DFT results

Q: What does transition-state theory on RPBE with r2SCAN+rVV10's prefactor give for a single Mo adatom on Cu(100) with 0.25 ML Ag substituted into the top layer (remark: not checked against measurements; the adatom is metastable, as it's lower once it enters or rearranges the surface; the added element's arrangement is assumed; the prefactor is assumed, and may be tenfold off)?
A: The rate per path of exchange with a surface atom (25 °C) is 660000 s⁻¹, the rate per path of exchange with a surface atom (100 °C) is 1.5e+07 s⁻¹, the rate per path of exchange with a surface atom (250 °C) is 5.1e+08 s⁻¹ and the rate per path of exchange with a surface atom (400 °C) is 3.7e+09 s⁻¹.